PBEsol on HSE06 geometries run on α-Al2O3 [R-3c], Ga on Al's site next to a vacancy of Al, charge -1, spin 1, about C1 symmetry finished: net spin on all the Al atoms = -0.02 electrons, net spin on all the Ga atoms = 0.00 electrons, net spin on all the O atoms = 2.01 electrons
r2SCAN on HSE06 geometries run on AlN (aluminium nitride), Sc_Al-Ti_Al complex, q = 0, S = 1/2, approximate Cs symmetry finished: net spin on all the Al atoms = 0.06 electrons, net spin on all the N atoms = 0.10 electrons, net spin on all the Sc atoms = 0.05 electrons, net spin on all the Ti atoms = 0.79 electrons
r2SCAN on HSE06 geometries run on C [Fd-3m], Al on C's site next to Be on C's site, charge 0, spin 1/2, about Cs symmetry finished: net spin on all the Al atoms = 0.04 electrons, net spin on all the Be atoms = 0.01 electrons, net spin on all the C atoms = 0.95 electrons
HSE06 hybrid DFT run on monoclinic zirconium oxide [#14], Al_Zr-Ga_Zr complex, q = -1, S = 1/2, approximately C1 symmetry (remark: this charge is never the stable one) finished: net spin on all the Al atoms = -0.01 electrons, net spin on all the Ga atoms = 0.00 electrons, net spin on all the O atoms = 1.02 electrons, net spin on all the Zr atoms = -0.01 electrons